Computed values

- Cs₂PtH₄ (space group P4₂/mnm), Fe substitutional on Pt, 1-in-4 replacement: hybrid DFT (HSE06) calculated largest spacing between adjacent energy levels near the Fermi level 2.613 eV, calculated energy of the lowest unoccupied state relative to the highest occupied state 2.613 eV, total magnetic moment per cell 2 μB, largest local spin magnetic moment μ_spin 2.049 μB
- Y₂Pt₃AuAl₄ (space group P-4m2): DFT-LDA electronic density of states near the Fermi level (within about 0.4 eV) 0.585 states/eV per atom